{"formula": "amorphous In-Ga-Zn oxide (In:Ga:Zn = 1:3:2)", "case": "O atom (bonded to 1 In, 1 Ga and 1 Zn; 3.12 Å from the defect) at an O vacancy (charge 0; the missing O was bonded to 1 In, 1 Ga and 1 Zn; nearest metals Zn at 1.5 Å, Ga at 1.6 Å, In at 2.5 Å, Ga at 3.1 Å and Ga at 3.1 Å)", "xc": "LAK on r2SCAN geometries", "remark": "such values missed their lab check; a learned potential made the glass", "¹⁷O quadrupolar coupling constant C_Q [MHz]": 4.40}
{"formula": "RuSi", "sg": "Pm-3m", "case": "jump of one host Si atom into a neighboring Si vacancy, 2.91 Å jump with fractional vector 1, 0, 0", "xc": "LAK + a wind-force scattering model", "remark": "the same calculation in r2SCAN missed its lab check; the calculated sign isn't robust; its sign is often wrong in transition metals", "electromigration wind-force coefficient K, Z*_wind × ρ, with j parallel to the jump vector (negative = force in the direction of electron flow) [micro-ohm cm]": -10}
{"formula": "the gas-phase reaction B(vinyl)3 → B(vinyl)2 + vinyl", "xc": "CCSD(T)//PBE0-D3(BJ)", "remark": "not checked against measurements", "bond-breaking enthalpy at 298 K [kJ/mol]": 458.4}
{"formula": "step in which adsorbed CH2CHCHCH and adsorbed O react to give adsorbed CH2CHCHC and adsorbed OH on Ru(10-11)", "xc": "harmonic transition-state theory on RPBE//rev-vdW-DF2", "200 °C forward rate constant per site at unit coverages, log10(k/s⁻¹)": 3.0, "300 °C forward rate constant per site at unit coverages, log10(k/s⁻¹)": 4.8, "400 °C forward rate constant per site at unit coverages, log10(k/s⁻¹)": 6.1, "log10 of the reverse reaction rate per site in s⁻¹ at unit coverages and 300 °C": 4.6}
{"formula": "the gas-phase dissociative electron attachment e⁻ + SeO2F2 → SeO2F⁻ + F", "xc": "ωB97M-V//ωB97X-D3(BJ)", "remark": "not checked against measurements", "thermochemical reaction threshold ΔE(0 K) [eV]": -1.06}
{"formula": "cerium-doped HfO2 in the polar Pca2_1 phase, Ce on 6.25% of cation sites", "case": "(001) film at +3% biaxial strain, one quasi-random Hf30Ce2O64 cell", "xc": "r2SCAN", "remark": "not checked against measurements", "average clamped static dielectric constant": 28.5, "through-thickness static dielectric constant at fixed strain": 29.7, "tr(ε∞)/3": 4.82, "long-axis (a) static dielectric constant, strain-clamped": 21.3, "static dielectric tensor component ε22 at constant strain": 34.4, "ε33^S (static, polar axis c)": 29.7}
{"formula": "clean a-InGaZnO4 slab", "case": "C atom (bonded to 2 H and 2 C; one of 2 alike) of intact adsorbed Ru(EtCp)2, coverage 0.86 per nm²", "xc": "r2SCAN+rVV10", "remark": "one small patch, and a learned potential made the glass; a bond of the surface opens", "shortest C–H bond length [Å]": 1.09, "longest C–H bond length [Å]": 1.10, "minimum bond distance r_min(C–C) [Å]": 1.50, "maximum bond distance r_max(C–C) [Å]": 1.52, "perpendicular height above the outermost heavy atom of the adsorbate-free substrate [Å]": 3.6}
{"formula": "dissociative ionization of gaseous SiCl3(NH2) into SiCl2(NH2) + Cl⁺ + 2 e⁻ by electron impact", "xc": "ωB97M-V//ωB97X-D3(BJ)", "remark": "not checked against measurements", "thermochemical reaction threshold ΔE(0 K) [eV]": 17.82}
{"formula": "hydroxylated anatase TiO2(001), with 4.7 terminal OH per nm², after adsorbing 0.8 HCl per nm²", "case": "removal of one surface atom as H2O(g), 1.28 nm² cell", "xc": "rev-vdW-DF2//r2SCAN+rVV10", "remark": "not checked against measurements; a rebuilt layer, which a real surface needn't reach; an upper bound", "E_removal (easiest site found, any ligands from the surface) [eV]": 0.78}
{"formula": "Ba-substituted perovskite SrTiO3 (1 Ba on Sr sites per 4 formula units)", "case": "(001) film at +1% biaxial strain, space group Pmm2, pseudocubic axes a ≤ b", "xc": "r2SCAN+rVV10", "remark": "not checked against measurements; for one orientation of the dopants", "cell length a [Å]": 3.963, "lattice parameter b [Å]": 3.963, "unit-cell edge length c [Å]": 3.892, "volume per f.u. [Å^3]": 61.14, "mean metal–anion–metal bridging angle between octahedra [degrees]": 173.7}
{"formula": "PF3* -> PF2* + F* on δ-Ni2Si(100) with Ni termination, in the b < a < c setting", "xc": "harmonic transition-state theory on r2SCAN+rVV10//rev-vdW-DF2", "remark": "the same calculation in rev-vdW-DF2 missed its lab check on barriers", "200 °C forward rate constant, log10(k/s⁻¹)": -0.5, "300 °C forward rate constant, log10(k/s⁻¹)": 1.8, "400 °C forward rate constant, log10(k/s⁻¹)": 3.5, "log10 of the reverse reaction rate per site in s⁻¹ at unit coverages and 300 °C": 1.0, "base-10 logarithm of the reactive sticking coefficient at 300 °C": 0.0}
{"formula": "one extra Co atom in amorphous SiC:H containing 42% H", "case": "charge 0, mean over cells", "xc": "PBEsol on r2SCAN geometries", "remark": "not checked against measurements; the glass is a bond-switching model; a lower path may be missing", "Em (10 Å, from lowest-energy site) [eV]": 2.24}
{"formula": "isolated Cr atom on defective free-standing ML 1T-ZrS2 (one V_S, upper S sublayer)", "case": "where it lands from above, in a periodic sheet of 47 atoms", "xc": "r2SCAN+rVV10", "E_HOMO vs. vacuum level on the side with the atom [eV]": -5.07, "LUMO level, with the atom-side vacuum level as zero [eV]": -4.81}
{"formula": "Mo on the Al site at the (101)[010] symmetric tilt grain boundary of θ-CuAl2", "case": "1.08 solute atoms per nm²", "xc": "r2SCAN", "remark": "a lower structure of the clean boundary exists", "shortest Mo–Al interatomic distance [Å]": 2.60, "shortest Mo–Cu interatomic distance [Å]": 2.82, "change in grain boundary normal expansion with respect to the clean boundary [Å]": 0.00}
{"formula": "aqueous-phase deprotonation step [Ti(C6H5O7)(OH)(H2O)2] → [Ti(C6H5O7)(OH)2(H2O)]⁻ + H⁺", "case": "ligand, in any protonation state: citrate", "xc": "ωB97M-V/C-PCM//B3LYP-D4 with no outer waters and a literature proton hydration energy", "remark": "the same calculation in ωB97M-V/SMD missed its lab check", "acid ionization constant (pK_a) at 25 °C": -1.1}
{"formula": "Zn-for-In substitution with H introduced near the bixbyite In2O3(001)/amorphous Al2O3 heterointerface", "case": "3.9 Å into the bixbyite In2O3 from interface 1", "xc": "HISS", "remark": "one site in one model; a metastable level in HSE06; the same calculation in HSE06 missed its lab check", "position of the +2/+1 defect level above the bixbyite In2O3 valence band maximum [eV]": 1.35, "position of the +1/0 defect level above the bixbyite In2O3 valence band maximum [eV]": 0.64}
{"formula": "H-covered 4H-SiC(0001) with one adatom bound to each topmost Si", "case": "etch step (*C)3SiH + CF3(g) → (*C)3Si• + CHF3(g) (CF3• taking H), 0.98 nm² cell", "xc": "transition-state theory on RPBE//r2SCAN+rVV10", "remark": "r2SCAN+rVV10 missed its lab check on barriers; on the hexagonally stacked one of this polytype's two terraces; semilocal DFT tends to lower or remove radicals' barriers", "log10(r/s⁻¹) for barrier crossing per vacant site from the gas at 1 Torr and 25 °C": -0.8, "log10(r/s⁻¹) for barrier crossing per vacant site from the gas at 1 Torr and 250 °C": 0.7, "log10(r/s⁻¹) for barrier crossing per vacant site from the gas at 1 Torr and 600 °C": 1.7}
{"formula": "AlMe3 adsorbed on hydroxylated β-Ga2O3(010), with 5.8 terminal OH and 5.8 bridging OH per nm²", "case": "coverage 0.73 per nm², reacted: split into AlC2H6 (on O) and CH3 (on Ga), 1 Al-C bond opened", "xc": "rev-vdW-DF2//r2SCAN+rVV10", "remark": "not checked against measurements; counts from the monomer, though the vapour can be largely dimers; other products may be lower", "reactive chemisorption energy, gas-phase reference (negative = exothermic) [eV]": -2.27}
{"formula": "gas-phase reaction Ge(NMe2)2(OiPr)2 → Ge(NMe2)(OiPr)2 + NMe2", "xc": "a collision-limit estimate on r2SCAN-D4//PBE0-D3(BJ)", "remark": "not checked against measurements", "maximum possible log10 k∞ at 200 °C, k∞ in s⁻¹": -9.0, "maximum possible log10 k∞ at 300 °C, k∞ in s⁻¹": -3.8, "maximum possible log10 k∞ at 400 °C, k∞ in s⁻¹": -0.1}
{"formula": "gas-phase dissociative electron attachment e⁻ + BH2(NMe3) → BH(NMe3) + H⁻", "xc": "CCSD(T)//ωB97X-D3(BJ)", "remark": "not checked against measurements; a ground state's spin is unsure", "thermochemical reaction threshold ΔE(0 K) [eV]": 3.34}
{"formula": "H/Si0.5Ge0.5(100)-(2×1) at a coverage of one H on each dimer atom", "case": "etch step (*Ge)2(*GeH)Si(OH) + H2O(g) → (*Ge)(*GeH)Si(OH)2 + *GeH (H2O breaking the Si-Ge back bond), at the Si that starts bonded to O at 1.66, Ge at 2.39, Ge at 2.39 and Ge at 2.46 Å, whose 2.39 Å bond breaks, 1.22 nm² cell", "xc": "rev-vdW-DF2//r2SCAN+rVV10", "remark": "r2SCAN+rVV10 missed its lab check on barriers; one random arrangement of the alloy", "reaction barrier measured from the adsorbed initial state [eV]": 1.37, "ΔETS vs. isolated reactants [eV]": 0.88, "reverse activation energy [eV]": 1.17}
{"formula": "SbOF(OH)4²⁻ (aq)", "case": "octahedral, singlet", "xc": "ωB97M-V/SMD//B3LYP-D4 with no outer waters", "Wiberg index for the antimony–fluorine bond": 0.38, "Sb–oxo Wiberg bond index": 0.90, "minimum Sb–OH Wiberg bond order": 0.51, "Sb–OH Wiberg bond order (highest value)": 0.55}
{"formula": "Cu", "sg": "Fm-3m", "case": "free-standing 1.86 nm thick (111) film, 9 atomic layers, 300 K, current along [10-1]", "xc": "PBEsol on rescaled r2SCAN geometries", "remark": "not checked against measurements", "ballistic-limit G/W (chemical potential shift Δμ = -0.2 eV) [G₀/nm]": 28.1, "ballistic-limit G/W (chemical potential shift Δμ = -0.1 eV) [G₀/nm]": 28.3, "ballistic-limit G/W (chemical potential shift Δμ = +0.1 eV) [G₀/nm]": 28.7, "ballistic-limit G/W (chemical potential shift Δμ = +0.2 eV) [G₀/nm]": 29.1}
{"formula": "gaseous WCp(CO)", "case": "name: carbonyl(cyclopentadienyl)tungsten", "xc": "ωB97X-D3(BJ)", "remark": "a ground state's spin is unsure", "min. W-C distance (centre to ligand) [Å]": 2.001, "largest W–C separation between centre and ligand [Å]": 2.376, "C–W–Cg angle (Cg = Cp ring centroid) [degrees]": 180}